With hybrid DFT (HSE06), we obtain for Ba3Te4O11 (#2) a net magnetization of 0.00 Bohr magnetons per atom.

With r2SCAN+rVV10, we obtain for Ta3AsTe3 (P63/m) a net magnetization of 0.00 Bohr magnetons per atom.

Calculations on EuGd2BeO5 (#14) with DFT (r2SCAN) (remark: the magnetic order is undecided) yield a net magnetization of 0.78 Bohr magnetons per atom.

With DFT (r2SCAN), we obtain for HfVSi (#129) a net magnetization of 0.00 Bohr magnetons per atom.

With r2SCAN+rVV10, we obtain for Li2TeCl6 (#150) a net magnetization of 0.00 Bohr magnetons per atom.

Calculations on Gd7CoSc8O16 (#166) with hybrid DFT (HSE06) (remark: the magnetic order is undecided) yield a net magnetization of 0.32 Bohr magnetons per atom.

Calculations on Ho2NiSb4 (#115) with r2SCAN+rVV10 (remark: 4f moments left out) yield a net magnetization of 0.00 Bohr magnetons per atom.

Calculations on Ba9Y2Si6O24 (#148) with DFT (r2SCAN) yield a net magnetization of 0.00 Bohr magnetons per atom.